DFT results

With r2SCAN0, we obtain for thenardite (sodium sulfate) (Fddd, no. 70) a clamped-ion dielectric permittivity ε(∞) of 2.11.